Calculated properties

Task: estimate the WC result for NbW$_3$Mo$_2$ (space group Amm2) (uniaxially strained by +2.25% along [010]).
Answer: calculated bandgap energy 0.00 eV

Task: estimate the RPBE result for TiCuAl (space group I4mm).
Answer: calculated bandgap energy 0.00 eV